Computed values

With HSE06 on r2SCAN geometries, we obtain for an O atom (bonded to 2 In and 1 Ga at 1.84 to 2.16 Å) in a-InGaZnO4 (cooling rate 270 K/ps) (defect-free, quenched sample 7) (remark: such values missed their lab check; a learned potential made the glass) a ¹⁷O quadrupole coupling C_Q (eQV_zz/h) of 5.85 MHz.